DFT results

r2SCAN+SOC gives GaCuPdBa in R3m an enthalpy of formation of -0.48 eV atom⁻¹.
r2SCAN predicts that K2Li2SnTe4 in C222 has an electron effective mass m* of 0.38 m_0.
HSE03 gives CuAgYMg in F-43m a calculated energy gap of 0.00 eV.
HSE06 gives AlGaN2 in Pmn2_1 (biaxially strained by -4.5% in the (001) plane) a calculated energy gap of 4.41 eV.